Within GGA-PBEsol, a single Ta atom adsorbed on W(110) precovered with a (2×1) half monolayer of O in threefold hollows (including any reaction with the surface) (remark: the same calculation in r2SCAN+rVV10 missed its lab check; it reacts with the surface, and a lower structure may well be missing) is found to have an adsorption energy relative to the isolated gas-phase atom (positive = exothermic) of 7.65 eV.
an adsorbed Mn monomer on Ru(0001) with a complete H adlayer occupying the threefold fcc sites (unreacted with the surface) was studied in RPBE (remark: the same calculation in r2SCAN+rVV10 missed its lab check; rests on an intact structure that is metastable against reacting with the surface), where its adsorption energy relative to the isolated gas-phase atom (positive = exothermic) equals 2.04 eV.
an isolated Sb adatom on θ-TaN (0001) whose next N sites are all taken by NH (unreacted with the surface) was studied in r2SCAN+rVV10 (remark: this method missed its lab check; the program warned about an electronic state; the slab's magnetism may be an artefact; an idealized termination), where its adsorption energy relative to the isolated gas-phase atom (positive = exothermic) equals 0.90 eV.
an In monomer on bare GaAs(110) (unreacted with the surface) was studied in rev-vdW-DF2 (remark: the same calculation in r2SCAN+rVV10 missed its lab check), where its adsorption energy relative to the isolated gas-phase atom (positive = exothermic) equals 1.91 eV.
an adsorbed Re monomer on the clean (001) surface of beta-Mo2N (unreacted with the surface) was studied in GGA-PBEsol (remark: the same calculation in r2SCAN+rVV10 missed its lab check; rests on an intact structure that is metastable against reacting with the surface), where its adsorption energy relative to the isolated gas-phase atom (positive = exothermic) equals 6.03 eV.
Within RPBE, an isolated Nb adatom on Ir(111) (unreacted with the surface) (remark: the same calculation in r2SCAN+rVV10 missed its lab check) is found to have an adsorption energy relative to the isolated gas-phase atom (positive = exothermic) of 6.58 eV.
Within r2SCAN+rVV10, a single Ta adatom on β-Si3N4(10-10) with 4.5 NH2 and 4.5 NH per nm² (unreacted with the surface) (remark: this method missed its lab check) is found to have an adsorption energy relative to the isolated gas-phase atom (positive = exothermic) of 1.91 eV.
a single Ta adatom on bare RuAl(110) (unreacted with the surface) was studied in r2SCAN+rVV10 (remark: this method missed its lab check; the program warned about an electronic state; the slab's magnetism may be an artefact), where its adsorption energy relative to the isolated gas-phase atom (positive = exothermic) equals 7.54 eV.
a single Pd adatom on bare rutile TiO2(110) (unreacted with the surface) was studied in HSE06+D3(BJ)//r2SCAN+rVV10 (remark: the same calculation in r2SCAN+rVV10 missed its lab check; depends on the slab's thickness), where its adsorption energy relative to the isolated gas-phase atom (positive = exothermic) equals 1.61 eV.
Within r2SCAN+rVV10, a single Mo adatom on bare hexagonal La2O3(0001) (unreacted with the surface) (remark: this method missed its lab check) is found to have an adsorption energy relative to the isolated gas-phase atom (positive = exothermic) of 0.81 eV.
Within RPBE, a single Mn adatom on Pt(111) (unreacted with the surface) (remark: the same calculation in r2SCAN+rVV10 missed its lab check) is found to have an adsorption energy relative to the isolated gas-phase atom (positive = exothermic) of 3.53 eV.
an isolated Re adatom on Cu(100) (unreacted with the surface) was studied in RPBE (remark: the same calculation in r2SCAN+rVV10 missed its lab check), where its adsorption energy relative to the isolated gas-phase atom (positive = exothermic) equals 2.68 eV.